Li2InRhO4 (P2/m) by r2SCAN shifted to the HSE06 gap -> refractive index at long wavelengths 2.12, electronic permittivity 4.49, refractive index at 589 nm 2.18, birefringence at long wavelengths 0.174, birefringence at 589 nm 0.201, Abbe number 24
Ra2Po3 (P-1) by r2SCAN+rVV10 shifted to the HSE06 gap -> refractive index at long wavelengths 3.24, electronic permittivity 10.5, birefringence at long wavelengths 1.867, birefringence at 589 nm 0.014, onset of direct absorption at 1 per μm 1.36 eV, calculated onset above band gap 0.28 eV